DFT results

Ca₄Ag₃AuAs₄ [Imm2, No. 44] was studied in PBEsol, where its lowest optical phonon at the zone centre (negative if imaginary) equals -45.51 cm⁻¹.